Crystal  Symmetry  Theory  Result
U₂Ni₂In  P4/mbm  r²SCAN  electric field gradient V_zz at Ni 5.90 ×10²¹ V/m²; η of the EFG at Ni 0.16; magnitude of e²qQ/h at the Ni site 23.1 MHz; position of the highest-frequency peak in the nickel NQR spectrum 11.6 MHz; electric field gradient V_zz at In 5.46 ×10²¹ V/m²; η of the EFG at In 0.00
HfAs₈O₁₈  C2/c  r²SCAN  electric field gradient V_zz at Hf -12.8 ×10²¹ V/m²; η of the EFG at Hf 0.16; magnitude of e²qQ/h at the Hf site 1045 MHz; position of the highest-frequency peak in the hafnium NQR spectrum 223 MHz
La₂Pt₄Ga₃Sn  P4̄m2  r²SCAN  electric field gradient V_zz at La 5.89 ×10²¹ V/m²; η of the EFG at La 0.09; magnitude of e²qQ/h at the La site 29.4 MHz; position of the highest-frequency peak in the lanthanum NQR spectrum 6.29 MHz; electric field gradient V_zz at Sn -8.75 ×10²¹ V/m²; η of the EFG at Sn 0.00
HfZr₂  Pnma  r²SCAN  electric field gradient V_zz at Hf 10.6 ×10²¹ V/m²; η of the EFG at Hf 0.20; magnitude of e²qQ/h at the Hf site 865 MHz; position of the highest-frequency peak in the hafnium NQR spectrum 185 MHz
Hf₃Ni₂Rh  Cmmm  r²SCAN  electric field gradient V_zz at Ni 0.37 ×10²¹ V/m²; η of the EFG at Ni 0.49; magnitude of e²qQ/h at the Ni site 1.44 MHz; position of the highest-frequency peak in the nickel NQR spectrum 0.749 MHz; electric field gradient V_zz at Rh -6.20 ×10²¹ V/m²; η of the EFG at Rh 0.11
Zr₈Ga₂C₃N₃  P3̄m1  r²SCAN  electric field gradient V_zz at Ga -16.3 ×10²¹ V/m²; η of the EFG at Ga 0.00; magnitude of e²qQ/h at the Ga site 67.5 MHz; position of the highest-frequency peak in the gallium NQR spectrum 33.8 MHz
Sc₃Te  P2₁/m  r²SCAN  electric field gradient V_zz at Te -13.5 ×10²¹ V/m²; η of the EFG at Te 0.48
Mn2Pt4Zn3  C2/m  r²SCAN  electric field gradient V_zz at Mn 3.01 ×10²¹ V/m²; η of the EFG at Mn 0.49; magnitude of e²qQ/h at the Mn site 24.0 MHz; position of the highest-frequency peak in the manganese NQR spectrum 6.91 MHz
BaNiSi  Cmce  r²SCAN  electric field gradient V_zz at Ba -9.32 ×10²¹ V/m²; η of the EFG at Ba 0.04; magnitude of e²qQ/h at the Ba site 53.2 MHz; position of the highest-frequency peak in the barium NQR spectrum 26.6 MHz; electric field gradient V_zz at Ni 1.34 ×10²¹ V/m²; η of the EFG at Ni 0.94
Ba2RhCu  Amm2  r²SCAN  electric field gradient V_zz at Rh 6.19 ×10²¹ V/m²; η of the EFG at Rh 0.91; electric field gradient V_zz at Cu -5.70 ×10²¹ V/m²; η of the EFG at Cu 0.35; magnitude of e²qQ/h at the Cu site 30.3 MHz; position of the highest-frequency peak in the copper NQR spectrum 15.5 MHz
Ba₂SrIr₃O₁₂  Cm  r²SCAN  electric field gradient V_zz at Sr -2.71 ×10²¹ V/m²; η of the EFG at Sr 0.26; magnitude of e²qQ/h at the Sr site 20.0 MHz; position of the highest-frequency peak in the strontium NQR spectrum 3.31 MHz
CaPdF₄  I4/mcm  r²SCAN  electric field gradient V_zz at Ca 2.14 ×10²¹ V/m²; η of the EFG at Ca 0.00; magnitude of e²qQ/h at the Ca site 2.11 MHz; position of the highest-frequency peak in the calcium NQR spectrum 0.453 MHz; electric field gradient V_zz at F 12.6 ×10²¹ V/m²; η of the EFG at F 0.32
Sc₂TeSe  P6̄m2  r²SCAN  electric field gradient V_zz at Sc -2.88 ×10²¹ V/m²; η of the EFG at Sc 0.00; magnitude of e²qQ/h at the Sc site 15.3 MHz; position of the highest-frequency peak in the scandium NQR spectrum 3.28 MHz; electric field gradient V_zz at Te 6.56 ×10²¹ V/m²; η of the EFG at Te 0.00
EuCo₂(AsO₄)₂  R3̄  r²SCAN+U  electric field gradient V_zz at Eu 5.17 ×10²¹ V/m²; η of the EFG at Eu 0.00; magnitude of e²qQ/h at the Eu site 113 MHz; position of the highest-frequency peak in the europium NQR spectrum 33.9 MHz; electric field gradient V_zz at Co 10.4 ×10²¹ V/m²; η of the EFG at Co 0.00
Tl₂CuI₂F₂  P1̄  r²SCAN+U+rVV10  electric field gradient V_zz at I 26.2 ×10²¹ V/m²; η of the EFG at I 0.29; magnitude of e²qQ/h at the I site 435 MHz; position of the highest-frequency peak in the iodine NQR spectrum 128 MHz; electric field gradient V_zz at F 10.0 ×10²¹ V/m²; η of the EFG at F 0.22
Sr3PbCl8  I4/mmm  r²SCAN+rVV10  electric field gradient V_zz at Pb 0.093 ×10²¹ V/m²; η of the EFG at Pb 0.00; electric field gradient V_zz at Cl 1.91 ×10²¹ V/m²; η of the EFG at Cl 0.01; magnitude of e²qQ/h at the Cl site 3.77 MHz; position of the highest-frequency peak in the chlorine NQR spectrum 1.88 MHz